Simulation summary

Mo2TiHfN2 (space group No. 6), neutral Hf self-interstitial (Hf_i), 24 atoms per supercell, pure elements as reference / GGA-PBEsol / formation energy: 7.21 eV
Pt2S2SeTe (space group No. 10), neutral Se-site vacancy (VSe), 24 atoms per supercell, pure elements as reference / HSE (remark: doubtful: it includes the strain energy of another functional's geometry) / formation energy: 1.94 eV
InCuTe2 (space group No. 160), neutral Te antisite on the In site (TeIn), 28 atoms per supercell, pure elements as reference / MACE-MPA-0 (machine-learned potential) / formation energy: 1.29 eV
HgBiAs (space group P3m1), neutral Hg vacancy, 27-atom cell, from the pure elements / r2SCAN+SOC (remark: doubtful: it includes the strain energy of another functional's geometry) / formation energy: 0.15 eV
CaMg11Pd (space group P-1), neutral Mg vacancy (next to 2 Ca, 9 Mg and 1 Pd), 26-atom cell, from the pure elements / MACE-MPA-0 (machine-learned potential) / formation energy: 0.79 eV
Y6SbTe3S2 (space group No. 12), neutral Y self-interstitial (Y_i), 36 atoms per supercell, pure elements as reference / r2SCAN+SOC (remark: doubtful: it includes the strain energy of another functional's geometry) / formation energy: 4.23 eV
InGeBr3 (space group No. 2), neutral In-site vacancy (VIn), 30 atoms per supercell, pure elements as reference / GGA-PBEsol / formation energy: 0.65 eV
Ir2Nb2Ca (space group No. 139), neutral Ca antisite on the Ir site (CaIr), 25 atoms per supercell, pure elements as reference / PET-MAD-S 1.6 (machine-learned potential) / formation energy: 4.61 eV
Ca5Si2Bi (space group Fmmm), neutral Si vacancy, 32-atom cell, from the pure elements / DFT-LDA (remark: doubtful: it includes the strain energy of another functional's geometry) / formation energy: 2.30 eV
Cu4Ni3Co (space group No. 115), neutral Ni-site vacancy (VNi) (next to 2 Co, 8 Cu and 2 Ni), 32 atoms per supercell, pure elements as reference / SevenNet-0 (machine-learned potential) / formation energy: 0.93 eV
Cu3Au5 (space group No. 65), neutral Au-site vacancy (VAu) (site 2 of 3), 32-atom cell, Au-rich growth conditions / MS-PBEl (remark: doubtful: it includes the strain energy of another functional's geometry) / formation energy: 1.11 eV
MoNb4CN4 (space group No. 156), neutral Nb-site vacancy (VNb) (site 1 of 4), 40 atoms per supercell, pure elements as reference / HSE (remark: doubtful: it includes the strain energy of another functional's geometry) / formation energy: 4.85 eV
InAu2Mg4 (space group No. 166), neutral Mg-site vacancy (VMg) (10-fold site), 28 atoms per supercell, pure elements as reference / PET-MAD-S 1.6 (machine-learned potential) / formation energy: 0.99 eV
AlIn5N3P3 (space group No. 156), neutral In antisite on the P site (InP) (site 3 of 3), 36 atoms per supercell, pure elements as reference / SevenNet-0 (machine-learned potential) / formation energy: 2.50 eV
Nb2PdS6 (space group No. 12), neutral S-site vacancy (VS) (site 1 of 3), 27 atoms per supercell, pure elements as reference / r²SCAN (remark: doubtful: it includes the strain energy of another functional's geometry) / formation energy: 2.35 eV
Ga2PtIrBa (space group No. 129), neutral Ga antisite on the Ir site (GaIr), 30 atoms per supercell, pure elements as reference / DFT-LDA (remark: doubtful: it includes the strain energy of another functional's geometry) / formation energy: 0.22 eV
MoRh2 (space group Cmcm), neutral Rh vacancy (next to 4 Mo and 8 Rh), 36-atom cell, Rh-rich / r2SCAN+SOC (remark: doubtful: it includes the strain energy of another functional's geometry) / formation energy: 2.43 eV
W3NbS6Se2 (space group No. 187), neutral Se antisite on the S site (SeS) (site 1 of 3), 36 atoms per supercell, pure elements as reference / HSE (remark: doubtful: it includes the strain energy of another functional's geometry) / formation energy: 0.35 eV
Ti5Sc3N8 (space group No. 166), neutral Ti antisite on the Sc site (TiSc), 32 atoms per supercell, pure elements as reference / PET-OMat-S (machine-learned potential) / formation energy: 0.46 eV
NbMo3Se6Te2 (space group P3m1), neutral Mo-on-Se antisite (site 4 of 6), 36-atom cell, from the pure elements / PET-OMat-S (machine-learned potential) (remark: doubtful: it includes the strain energy of another functional's geometry) / formation energy: 3.71 eV
TcSrO3 (space group No. 74), neutral Sr-site vacancy (VSr), 30 atoms per supercell, pure elements as reference / vdW-DF-cx (remark: doubtful: it includes the strain energy of another functional's geometry) / formation energy: 4.54 eV
ZnPt9Fe2 (space group No. 123), neutral Fe antisite on the Pt site (FePt) (site 1 of 4), 48 atoms per supercell, pure elements as reference / r²SCAN / formation energy: -0.26 eV
CoZnSb (space group F-43m), neutral Co vacancy, 24-atom cell, from the pure elements / MACE-MPA-0 (machine-learned potential) / formation energy: -0.09 eV
Zr5C4N (space group No. 12), neutral Zr-site vacancy (VZr) (site 1 of 3), 30 atoms per supercell, pure elements as reference / GGA-PBEsol (remark: doubtful: it relaxed to a cell whose proportions differ from the given one's by over 8%) / formation energy: 9.73 eV
La5CoSn (space group P4/mmm), neutral Sn-on-Co antisite, 28-atom cell, from the pure elements / MACE-MPA-0 (machine-learned potential) / formation energy: -0.94 eV
Sc4VRu5 (space group P4/mmm), neutral Ru-on-V antisite, 40-atom cell, from the pure elements / HSE (remark: doubtful: it includes the strain energy of another functional's geometry) / formation energy: 2.32 eV
AlGa4Ag3Ca2 (space group No. 115), neutral Ca-site vacancy (VCa), 30 atoms per supercell, pure elements as reference / DFT-LDA (remark: doubtful: it includes the strain energy of another functional's geometry) / formation energy: 3.44 eV
Ni6InGa (space group P4/mmm), neutral In-on-Ni antisite (next to 4 In and 8 Ni), 32-atom cell, from the pure elements / r2SCAN+rVV10 / formation energy: 0.86 eV
Sr2SnO4 (space group Pbam), neutral Sr interstitial, 28-atom cell, from the pure elements / r²SCAN (remark: doubtful) / formation energy: 3.51 eV
Ti5Ba2O9 (space group No. 123), neutral H in an interstitial position (H_i), 32 atoms per supercell, pure elements as reference / SevenNet-0 (machine-learned potential) / formation energy: 0.03 eV
PdHf2 (space group No. 227), neutral Pd self-interstitial (Pd_i), 24-atom cell, Hf-rich growth conditions / GGA-PBEsol / formation energy: 1.50 eV
IrNbTaTi (space group No. 216), neutral Ta-site vacancy (VTa), 32 atoms per supercell, pure elements as reference / HSE (remark: doubtful: it includes the strain energy of another functional's geometry) / formation energy: 3.32 eV